amorphous HfO2 with 6.7 OH per nm², surface Hf atom (bonded to 6 O, and to N of the adsorbate; 3.2 Å below the adsorbate-free surface's top heavy atom) beside intact adsorbed NH3, coverage 0.84 per nm² by PBEsol ΔSCF on r2SCAN+rVV10 geometries (remark: its lab check passed, but had no case like this; one small patch, and a learned potential made the glass; its calibration, in a metal, may not carry over; less sure for a transition metal in a compound) => core-level Hf 4f7/2 binding energy (from the vacuum level of the adsorbate-free surface, calibrated to one measured line) 20.41 eV
GaAs (F-43m, cubic), Mg on Ga's site at the Ga core of the 90° Shockley partial, Burgers vector 1/6⟨112⟩, line along ⟨110⟩, glide plane (111), core structure: glide set, with the double-period reconstruction, one defect per 16.0 Å of line by r²SCAN => distance from Mg to its nearest atom (in the bulk, charge -1) 2.54 Å, Löwdin charge of Mg (in the bulk, charge -1) 1.43 e